1. cubic Cl15PdZr6 (space group Im-3m): r2SCAN+rVV10 mean Bader charge (Pd) -2.24 e, mean Bader charge (Zr) 2.09 e, mean Bader charge (Cl) -0.69 e
2. orthorhombic Ga6PtRh5 (space group Immm): r²SCAN mean Bader charge (Rh) -0.64 e, mean Bader charge (Pt) -0.94 e, mean Bader charge (Ga) 0.69 e
3. monoclinic Ag2Ga2Zn7 (space group C2/m): r²SCAN mean Bader charge (Ag) -0.36 e, mean Bader charge (Zn) 0.12 e, mean Bader charge (Ga) -0.08 e
4. trigonal F6MgRh (space group P312): r²SCAN mean Bader charge (Mg) 1.81 e, mean Bader charge (Rh) 2.07 e, mean Bader charge (F) -0.65 e
5. monoclinic C3Nb2Sn3Ta4 (space group C2/c): r²SCAN mean Bader charge (Ta) 1.38 e, mean Bader charge (Nb) 1.24 e, mean Bader charge (Sn) -0.68 e, mean Bader charge (C) -1.99 e
6. monoclinic AgBa4Pd2 (space group Cm): r²SCAN mean Bader charge (Ba) 1.02 e, mean Bader charge (Pd) -1.46 e, mean Bader charge (Ag) -1.17 e
7. cubic Fr2I6NaTl (space group Fm-3m): r2SCAN+rVV10 mean Bader charge (Fr) 0.86 e, mean Bader charge (Na) 0.85 e, mean Bader charge (Tl) 0.89 e, mean Bader charge (I) -0.58 e
8. tetragonal MnPdSi2Y (space group I-4m2): r²SCAN mean Bader charge (Y) 1.72 e, mean Bader charge (Mn) 0.53 e, mean Bader charge (Pd) -1.00 e, mean Bader charge (Si) -0.62 e
9. orthorhombic Cr5Rh6Ru (space group Immm): r²SCAN mean Bader charge (Cr) 0.84 e, mean Bader charge (Ru) -0.09 e, mean Bader charge (Rh) -0.68 e
10. Sc2CuIn8 (space group P4/mmm): r²SCAN mean Bader charge (Sc) 1.38 e, mean Bader charge (Cu) -0.34 e, mean Bader charge (In) -0.30 e
11. orthorhombic Ba4Fe2O10Pt (space group Cmce): r2SCAN+U mean Bader charge (Ba) 1.61 e, mean Bader charge (Fe) 1.89 e, mean Bader charge (Pt) 1.50 e, mean Bader charge (O) -1.17 e
12. C10H7Br2NO3S (space group P-1): r2SCAN+rVV10 mean Bader charge (C) 0.40 e, mean Bader charge (H) 0.03 e, mean Bader charge (O) -1.19 e, mean Bader charge (N) -1.21 e, mean Bader charge (S) 0.40 e, mean Bader charge (Br) 0.10 e
13. orthorhombic AsErSe (space group Pnma): r²SCAN mean Bader charge (Er) 1.82 e, mean Bader charge (As) -0.57 e, mean Bader charge (Se) -1.25 e
14. SnSi2O6 (space group C2/c): r²SCAN mean Bader charge (Sn) 2.67 e, mean Bader charge (Si) 3.35 e, mean Bader charge (O) -1.56 e
15. Rb3Sb2Br9 (space group P-3m1): r2SCAN+rVV10 mean Bader charge (Rb) 0.89 e, mean Bader charge (Sb) 1.40 e, mean Bader charge (Br) -0.61 e
16. monoclinic Na2O6OsY (space group P21/c): r²SCAN mean Bader charge (Na) 0.89 e, mean Bader charge (Y) 2.23 e, mean Bader charge (Os) 2.82 e, mean Bader charge (O) -1.14 e
17. orthorhombic BaO2PU (space group Cmcm): r²SCAN mean Bader charge (Ba) 1.56 e, mean Bader charge (U) 2.33 e, mean Bader charge (P) -1.53 e, mean Bader charge (O) -1.18 e
18. monoclinic Mn3P2Zr (space group C2/m): r²SCAN mean Bader charge (Zr) 1.62 e, mean Bader charge (Mn) 0.39 e, mean Bader charge (P) -1.39 e
19. triclinic CaHgO7P2 (space group P-1): r²SCAN mean Bader charge (Ca) 1.69 e, mean Bader charge (Hg) 1.24 e, mean Bader charge (P) 3.87 e, mean Bader charge (O) -1.52 e
20. triclinic CaFeO6Si2 (space group P-1): r2SCAN+U mean Bader charge (Ca) 1.64 e, mean Bader charge (Fe) 1.51 e, mean Bader charge (Si) 3.32 e, mean Bader charge (O) -1.63 e
21. orthorhombic Fe3V2Zn2 (space group Cmmm): r²SCAN mean Bader charge (V) 0.85 e, mean Bader charge (Fe) -0.51 e, mean Bader charge (Zn) -0.08 e
22. orthorhombic AgBi3 (space group Imm2): r2SCAN+rVV10 mean Bader charge (Ag) -0.15 e, mean Bader charge (Bi) 0.05 e
23. Sr2MgIr4Ge3 (space group P-4m2): r²SCAN mean Bader charge (Sr) 1.40 e, mean Bader charge (Mg) 1.56 e, mean Bader charge (Ir) -1.24 e, mean Bader charge (Ge) 0.21 e
24. hexagonal P2RhW (space group P63/mmc): r²SCAN mean Bader charge (W) 1.05 e, mean Bader charge (Rh) 0.00 e, mean Bader charge (P) -0.52 e